Formula & Space group & System & Theory & Remark & Electron affinity [eV] & lab value \\
\hline
Sb2SeTe2 & No. 2 & nanosheet, 1-layer & DFT-LDA & - & 4.7 & - \\
ZnV2O6 & Amm2 & (110) surface, 7.4 Å film & HISS & - & 5.1 & - \\
hexagonal Y2O3 & No. 164 & (10-11) slab, 22.1 Å thick film & optB86b-vdW & - & 1.9 & Y2O3 (Ia-3): electron affinity 1.84 eV \\
ilmenite-type ZnSnO3 & No. 148 & (10-11) slab, 8.7 Å thick film & GGA-PBEsol & - & 5.5 & - \\
ZnAl2Se4 & No. 121 & (101) slab, 4.9 Å thick film & HSE06 hybrid DFT & - & 4.7 & - \\
Si & No. 12 & (110) slab, hydrogen-terminated film, 10.8 Å thick & HISS & - & 3.1 & - \\
SrRhF6 & No. 166 & (11-20) slab, 10.8 Å thick film & r2SCAN meta-GGA & doubtful: the smearing may have much effect on the result & 7.7 & - \\
Ca2ZnN2 & No. 139 & (100) slab, 3.6 Å thick film & GGA-PBEsol & - & 1.5 & - \\
RhTeBr & - & sulfur incorporated on the bromine sublattice in a sheet, on 1 of 12 sublattice sites & mTASK & doubtful & 4.8 & - \\
KNa2VO4 & No. 121 & (100) slab, 11.5 Å thick film & r2SCAN+rVV10 & - & 2.6 & - \\
Ga3AlSeTe5 & No. 8 & (010) slab, 6.2 Å thick film & DFT-LDA & - & 4.1 & - \\
argutite (GeO2) & - & (100) slab, 11.1 Å thick film & HSE06@PBE & - & 5.8 & - \\
LaPdP & No. 194 & (11-20) slab, 8.5 Å thick film & r2SCAN meta-GGA & - & 3.0 & - \\
CdHg2Zn2Se5 & R3m & (11-20) surface, 8.4 Å film & HSE06 hybrid DFT & - & 4.2 & - \\
InGa2BAs4 & No. 8 & (010) slab, 5.9 Å thick film & GGA-PBEsol & - & 5.0 & - \\
NdSeF & No. 129 & (100) slab, 4.0 Å thick film & TM & - & 4.8 & - \\
Cd5S3Te2 & Imm2 & (100) surface, 6.5 Å film & HSE06 hybrid DFT & - & 3.7 & - \\
SrHI & No. 129 & nanosheet, 2L & rev-vdW-DF2 & - & 2.7 & - \\
Cd2ZnSeTe2 & No. 119 & (100) slab, 8.8 Å thick film & optB88-vdW & - & 4.2 & - \\
AlSe & - & nanosheet & GGA-PBEsol & - & 3.2 & - \\
Ca2VO4 & No. 55 & (010) slab, 9.2 Å thick film & HSE06 hybrid DFT & - & 1.0 & - \\
SrYCuS3 & No. 11 & (010) slab, 3.9 Å thick film & r2SCAN meta-GGA & - & 2.7 & - \\
SnFBr & No. 11 & nanosheet, 3L & rVV10 & - & 2.6 & - \\
Sb2O3 & Pccn & (001) surface, 10.8 Å film & r2SCAN meta-GGA & - & 3.3 & - \\
CsScCdBr6 & No. 149 & (11-20) slab, 10.5 Å thick film & GGA-PBEsol & - & 4.0 & - \\
CoSeBr & C2/m & sheet, 3 layers & HISS & - & 4.4 & - \\
In4Se3S & - & P substituting for S (site 2 of 2) in a sheet, 1 in 4 & GGA-PBEsol & doubtful & 5.5 & - \\
Ca2PbBr6 & - & sulfur incorporated on the bromine sublattice (next to 1 Ca and 2 Pb) in a sheet, on 1 of 18 sublattice sites & HSEsol & - & 6.5 & - \\
KLi2F3 & No. 139 & (100) slab, 9.4 Å thick film & N12-SX & - & 1.0 & - \\
CrSCl & No. 156 & nanosheet, 3L & HISS & doubtful & 6.5 & - \\
Zn5S2SeTe2 & R3m & (11-20) surface, 8.1 Å film & GGA-PBEsol & - & 3.5 & - \\
ZrSe2I2 & - & nanosheet & DFT-LDA & - & 4.7 & - \\